Simulation summary

amorphous gallium-zinc oxide (5:1 Ga:Zn), O atom (bonded to 3 Ga; 2.59 Å from the defect) at an O vacancy holding one H (charge -1; as H on metal; the missing O was bonded to 2 Ga and 1 Zn; nearest metals Ga at 1.4 Å, Ga at 1.8 Å, Zn at 2.8 Å, Ga at 3.2 Å and Ga at 3.3 Å) / HSE06 on r2SCAN geometries (remark: such values missed their lab check; a learned potential made the glass; metals trap two of the electrons; the sign means little, as η is near 1) / ¹⁷O QCC (C_Q) 5.18 MHz
amorphous indium-gallium oxide (1:2 In:Ga), O atom (bonded to 3 Ga at 1.81 to 2.10 Å), undefected host, quenched structure no. 7 / r2SCAN with semicore states (remark: such values missed their lab check; a learned potential made the glass) / ¹⁷O QCC (C_Q) 5.61 MHz